First-principles data

When BaRuO4 (Pnma, orthorhombic) is calculated with DFT (r2SCAN), the E_f is -1.79 eV/atom. We ran DFT (r2SCAN) on the (1 0 0) surface plane of WO3 (P21, monoclinic) and found that its ionization energy is 8.24 eV. We ran r²SCAN+rVV10 on the (3 0 1) surface plane of NaGaTe2 (I4/mcm, tetragonal) and found that its surface energy σ is 0.37 J/m2. We ran evGW0 from r²SCAN on AlSiCN (Pmn21) and found that its lowest direct quasiparticle bandgap at the evGW₀ level is 5.44 eV.